DFT results

Crystal & Space group & Case & Method & Remark & Result \\
\hline
monoclinic ZrO2 & P21/c & Sr on Zr's site next to a vacancy of O, in its lowest form at each charge & DD-r²SCAN & not checked against measurements & relaxation volume in charge state 0 7.9 Å3; rate of change of formation energy with (001) in-plane biaxial tensile strain at charge 0 -143 meV/%; ∂E$_{form}$/∂ε for [100] uniaxial loading with free lateral relaxation, tensile strain positive, charge 0 -35 meV/% \\
o-HfO$_{2}$ & Pca2$_{1}$, orthorhombic & carbon–strontium defect pair (C$_{\mathrm{O}}$–Sr$_{\mathrm{Hf}}$), in its lowest form at each charge & r2SCAN meta-GGA & not checked against measurements & relaxation volume ΔV$_{rel}$ of the +1 charge state, Fermi energy at the valence band edge 15.8 Å3; charge-state +1 relaxation volume, Fermi level pinned to the conduction band edge 17.5 Å3 \\
sapphire (Al$_{2}$O$_{3}$) & - & carbon–zinc defect pair (C$_{\mathrm{Al}}$–Zn$_{\mathrm{Al}}$), in its lowest form at each charge & HSE06 hybrid DFT & not checked against measurements & relaxation volume ΔV$_{rel}$ of the +1 charge state, Fermi energy at the valence band edge 7.6 Å3; charge-state +1 relaxation volume, Fermi level pinned to the conduction band edge 15.8 Å3 \\
4H-SiC & - & substitutional rhenium on the silicon site (Re$_{\mathrm{Si}}$), in its lowest form at each charge & DD-r²SCAN & not checked against measurements & relaxation volume in charge state 0 6.8 Å3; rate of change of formation energy with (001) in-plane biaxial tensile strain at charge 0 -182 meV/%; dE_f/dε for uniaxial stress ∥ [100] (ε > 0 in tension, q = 0, min. over orientations) -80 meV/%; strain sensitivity of the defect formation energy under [100] uniaxial tensile stress, signed maximum over orientations (q = 0) -56 meV/% \\
GaN & - & boron–beryllium defect pair (B$_{\mathrm{Ga}}$–Be$_{\mathrm{Ga}}$), in its lowest form at each charge & r2SCAN meta-GGA & the pair may not be bound; not checked against measurements & relaxation volume ΔV$_{rel}$ of the -1 charge state, Fermi energy at the valence band edge -19.8 Å3; charge-state -1 relaxation volume, Fermi level pinned to the conduction band edge -25.5 Å3; change in formation energy per unit tensile biaxial strain in the (001) plane for charge state -1 with the Fermi level at the valence band maximum 419 meV/%; lowest slope of formation energy vs. tensile strain among defect orientations, uniaxial stress along [100], charge -1, Fermi level at the valence band maximum 135 meV/%; max. dE_f/dε over orientations (uniaxial stress ∥ [100], tensile ε > 0, q = -1, E$_{F}$ = E$_{VBM}$) 145 meV/% \\